Computed values

K4LiPu3O8 (R-3m); r2SCAN; volume 16.4 Å³ per atom
BaCu2F6 (P21/m, #11); r2SCAN; volume 14.7 Å³ per atom
NaBaNpCl6 (P-31c, #163); r2SCAN+rVV10; volume 31.6 Å³ per atom
BaCu2Si2 (I4/mmm, #139); r2SCAN; volume 18.9 Å³ per atom
Hf2Rh2Al (Immm, #71); r2SCAN; volume 17.4 Å³ per atom
HfNbIr2 (P4/mmm, #123); r2SCAN; volume 16.5 Å³ per atom
Ti4CrGe3 (I4/mcm); r2SCAN; volume 15.4 Å³ per atom
Ba2CaCu2CdO6 (P4/mmm); r2SCAN; volume 16.0 Å³ per atom
Zn2FeNpO6 (P-1, #2); r2SCAN+U; volume 11.9 Å³ per atom
C16H14N2O2S (P-1, #2); r2SCAN+rVV10; volume 9.6 Å³ per atom
AcNiPuO6 (P312); r2SCAN+U; volume 14.8 Å³ per atom
Ba4Rh2In3 (C2/m, #12); r2SCAN; volume 33.4 Å³ per atom